Computed values

Task: estimate the r2SCAN result for orthorhombic TiCoRhCu [Pmmm, no. 47].
Answer: per-atom electron population of the occupied Cu(3d) states 9.6 and mean energy of the filled copper 3d states measured from the Fermi level -3.54 eV

Q: What does r2SCAN+rVV10 give for monoclinic RaGdCl<sub>5</sub> [C2/c, no. 15]?
A: The per-atom electron population of the occupied Gd(5d) states is 1.6, the per-atom electron population of the occupied Gd(4f) states is 7.1, the VBM-referenced center of mass of the occupied Gd 4f partial DOS is -3.73 eV, the per-atom electron population of the occupied Cl(3p) states is 5.6 and the VBM-referenced center of mass of the occupied Cl 3p partial DOS is -1.70 eV.

Q: What does r2SCAN give for Y6GeC2S3 [C2/m]?
A: The per-atom electron population of the occupied Y(4d) states is 1.9, the per-atom electron population of the occupied Ge(4s) states is 1.3, the mean energy of the filled germanium 4s states measured from the Fermi level is -7.96 eV, the per-atom electron population of the occupied Ge(4p) states is 3.2, the mean energy of the filled germanium 4p states measured from the Fermi level is -1.35 eV and the per-atom electron population of the occupied C(2p) states is 3.4.

Q: What does r2SCAN give for MgTiPd [P4/nmm]?
A: The per-atom electron population of the occupied Ti(3d) states is 2.9, the mean energy of the filled titanium 3d states measured from the Fermi level is -1.38 eV, the per-atom electron population of the occupied Pd(4d) states is 9.4 and the mean energy of the filled palladium 4d states measured from the Fermi level is -3.67 eV.

Q: What does r2SCAN give for tetragonal MgHfPd<sub>2</sub>Sb<sub>2</sub> [I-42d, no. 122]?
A: The per-atom electron population of the occupied Sb(5p) states is 3.9 and the VBM-referenced center of mass of the occupied Sb 5p partial DOS is -3.85 eV.

Task: estimate the r2SCAN result for hexagonal Mg<sub>14</sub>NiZn [P-6m2, no. 187].
Answer: per-atom electron population of the occupied Ni(3d) states 9.1, mean energy of the filled nickel 3d states measured from the Fermi level -1.25 eV, per-atom electron population of the occupied Zn(3d) states 10 and mean energy of the filled zinc 3d states measured from the Fermi level -7.42 eV

Q: What does r2SCAN give for cubic Ra<sub>2</sub>LaIrO<sub>6</sub> [Fm-3m, no. 225]?
A: The per-atom electron population of the occupied La(5d) states is 1.5, the mean energy of the filled lanthanum 5d states measured from the Fermi level is -4.07 eV, the per-atom electron population of the occupied La(4f) states is 0.3, the mean energy of the filled lanthanum 4f states measured from the Fermi level is -3.05 eV, the per-atom electron population of the occupied Ir(5d) states is 6.3 and the mean energy of the filled iridium 5d states measured from the Fermi level is -4.58 eV.

Task: estimate the r2SCAN result for cubic VFeRuAl [F-43m, no. 216].
Answer: per-atom electron population of the occupied V(3d) states 3.8, mean energy of the filled vanadium 3d states measured from the Fermi level -2.68 eV, per-atom electron population of the occupied Fe(3d) states 7.0, mean energy of the filled iron 3d states measured from the Fermi level -1.70 eV, per-atom electron population of the occupied Ru(4d) states 7.5 and mean energy of the filled ruthenium 4d states measured from the Fermi level -3.14 eV